Computed values

1. an As vacancy with added S near the interface of Al2O3 on As-terminated In0.5Ga0.5As(001), 1.1 Å into the In0.5Ga0.5As from interface 1, the upper As-terminated (001) face of In0.5Ga0.5As against Al2O3: DFT-HSE06 (remark: one site in one model; shallow levels aren't counted) lowest-energy charge state over the entire In0.5Ga0.5As bandgap 1 e